Computed values

Crystal  Space group  Theory  Result
LiNbO3-type FeScO3  -  r2SCAN+U  crystallographic density D_x 4.54 g/cm³; energy above the lowest-energy combination of other phases 31 meV per atom
GaGe2AsH2Cl2  P3m1  r2SCAN+rVV10  crystallographic density D_x 3.48 g/cm³; energy above the lowest-energy combination of other phases 67 meV per atom; cohesive energy E_c 3.11 eV per atom